Calculations on Pd7AgGa2 (space group I4/mmm) with r2SCAN yield a reflectance at 450 nm of 52 %, a reflectance at 550 nm of 57 %, a reflectance at 633 nm of 58 % and a reflectance at 650 nm of 59 %. Calculations on AcPd4H6 (space group P1) with r2SCAN yield a reflectance at 450 nm of 32 %, a reflectance at 550 nm of 36 %, a reflectance at 633 nm of 38 % and a reflectance at 650 nm of 38 %. With r2SCAN, we obtain for La2Ir4ZnP3 (space group P-4m2) a reflectance at 450 nm of 45 %, a reflectance at 550 nm of 46 %, a reflectance at 633 nm of 48 % and a reflectance at 650 nm of 48 %. With r2SCAN, we obtain for Ca3Pt8In (space group R3m) a reflectance at 450 nm of 54 %, a reflectance at 550 nm of 56 %, a reflectance at 633 nm of 57 % and a reflectance at 650 nm of 57 %. Calculations on LaNi2Si (space group Cmcm) with r2SCAN yield a reflectance at 450 nm of 48 %, a reflectance at 550 nm of 55 %, a reflectance at 633 nm of 54 % and a reflectance at 650 nm of 54 %. Calculations on ScHfAg (space group C2/m) with r2SCAN yield a reflectance at 450 nm of 54 %, a reflectance at 550 nm of 54 %, a reflectance at 633 nm of 60 % and a reflectance at 650 nm of 61 %. With r2SCAN, we obtain for Ba3In3Sn8 (space group Immm) a reflectance at 450 nm of 60 %, a reflectance at 550 nm of 62 %, a reflectance at 633 nm of 65 % and a reflectance at 650 nm of 66 %. With r2SCAN, we obtain for Nb5Ga2Ge (space group I4/mcm) a reflectance at 450 nm of 53 %, a reflectance at 550 nm of 54 %, a reflectance at 633 nm of 54 % and a reflectance at 650 nm of 54 %.